{"compound": "triclinic Mg2ScWS5O", "space_group": "P1, No. 1", "method": "PET-OMAD-S (machine-learned potential)", "speed of sound (shear waves, polycrystal) [km s⁻¹]": 3.059, "Debye temperature from elastic constants [K]": 388.8}
{"compound": "monoclinic Ba2SrPbTe4", "space_group": "P2/m, No. 10", "method": "PBEsol", "speed of sound (shear waves, polycrystal) [km s⁻¹]": 1.815, "Debye temperature from elastic constants [K]": 178.5}
{"compound": "tetragonal In2AlNP2", "space_group": "I-4m2, No. 119", "method": "HSE06", "speed of sound (shear waves, polycrystal) [km s⁻¹]": 3.170, "Debye temperature from elastic constants [K]": 386.7}
{"compound": "monoclinic Ti3Nb2AlRu6", "space_group": "C2/m, No. 12", "method": "PET-OMat-S (machine-learned potential)", "speed of sound (shear waves, polycrystal) [km s⁻¹]": 3.329, "Debye temperature from elastic constants [K]": 448.9}
{"compound": "Pd9InSn2", "space_group": "P-3m1", "method": "PET-OMat-S (machine-learned potential)", "speed of sound (shear waves, polycrystal) [km s⁻¹]": 2.125, "Debye temperature from elastic constants [K]": 279.4}
{"compound": "MgBe3O4", "space_group": "Cm", "method": "PBEsol", "speed of sound (shear waves, polycrystal) [km s⁻¹]": 5.336, "Debye temperature from elastic constants [K]": 883.2}
{"compound": "tetragonal CuZrGe", "space_group": "I4/mmm, No. 139", "method": "PBEsol", "speed of sound (shear waves, polycrystal) [km s⁻¹]": 3.329, "Debye temperature from elastic constants [K]": 437.2}
{"compound": "Mg4ZnS2Te3", "space_group": "Imm2", "method": "PBEsol", "speed of sound (shear waves, polycrystal) [km s⁻¹]": 2.067, "Debye temperature from elastic constants [K]": 228.9}
{"compound": "orthorhombic Cs2HgIBr3", "space_group": "Immm, No. 71", "method": "PBEsol", "speed of sound (shear waves, polycrystal) [km s⁻¹]": 0.993, "Debye temperature from elastic constants [K]": 96.25}
{"compound": "tetragonal RhNi2Co3", "space_group": "P4/mmm, No. 123", "method": "PBEsol", "speed of sound (shear waves, polycrystal) [km s⁻¹]": 3.483, "Debye temperature from elastic constants [K]": 518.6}
{"compound": "cubic RbKNaP", "space_group": "F-43m, No. 216", "method": "PBEsol", "remark": "doubtful", "speed of sound (shear waves, polycrystal) [km s⁻¹]": 1.319, "Debye temperature from elastic constants [K]": 146.8}
{"compound": "cubic Mg4Au4Al3Ga", "space_group": "P-43m, No. 215", "method": "PET-OMAD-S (machine-learned potential)", "speed of sound (shear waves, polycrystal) [km s⁻¹]": 1.841, "Debye temperature from elastic constants [K]": 228.3}
{"compound": "tetragonal ordered Sn0.5Ge0.4Si0.1", "space_group": "I-4, No. 82", "method": "LDA", "speed of sound (shear waves, polycrystal) [km s⁻¹]": 2.616, "Debye temperature from elastic constants [K]": 287.6}
{"compound": "BaHBrCl", "space_group": "Pm", "method": "PET-OMat-S (machine-learned potential)", "speed of sound (shear waves, polycrystal) [km s⁻¹]": 1.432, "Debye temperature from elastic constants [K]": 158.1}
{"compound": "tetragonal RbKMgGeO4", "space_group": "I-4, No. 82", "method": "optPBE-vdW", "speed of sound (shear waves, polycrystal) [km s⁻¹]": 2.488, "Debye temperature from elastic constants [K]": 324.9}
{"compound": "monoclinic Li4AgAu3O4", "space_group": "C2/m, No. 12", "method": "PBEsol", "speed of sound (shear waves, polycrystal) [km s⁻¹]": 1.597, "Debye temperature from elastic constants [K]": 231.8}